Crystal	Symmetry	Theory	Result
CsF4	#122	r²SCAN	cell volume per atom 20.2 Å^3/atom
Cl12Mn3Rb2	#69	PBE	magnetic moment 0.65 Bohr magnetons per atom
TaPtIn	F-43m	r²SCAN	heat of formation -0.51 eV per atom
Cu2Mg5Nd	#63	r²SCAN	cell volume per atom 21.2 Å^3/atom
Al4O9Sc2	#165	r²SCAN	cell volume per atom 9.6 Å^3/atom
NaCl-type NpP	-	r2SCAN+rVV10	heat of formation -1.41 eV per atom
YTiGe	P4/nmm	r²SCAN	theoretical density 5.50 g/cc; ΔE vs. competing phases -51 meV per atom; cohesive energy 5.04 eV per atom; DOS at the Fermi level 0.37 per eV per atom
AlNaS2	#166	r²SCAN	cell volume per atom 17.9 Å^3/atom
O4Tl2W	#43	PBE	cell volume per atom 22.6 Å^3/atom
AlTi7	#187	r²SCAN	magnetic moment 0.00 Bohr magnetons per atom
Ba3BeMn2O6	C2	r²SCAN	theoretical density 5.50 g/cc; ΔE vs. competing phases 37 meV per atom; cohesive energy 5.33 eV per atom
SrEuTh2P4	I-4m2	r2SCAN+U	valence energy difference E(3+) − E(2+) 0.44 eV per ion; relative volume decrease for the 2+ → 3+ valence transition 4.5 %
Y2PtAs2	P63/mmc	r²SCAN	cell volume per atom 22.3 Å^3/atom
F9Fr5Pb2	#139	HSE06	calculated energy gap 3.44 eV
CoAuO2	R-3m	r2SCAN+rVV10	bulk modulus B 222 GPa
Ag2K2Se4Sn	#72	r²SCAN	heat of formation -0.76 eV per atom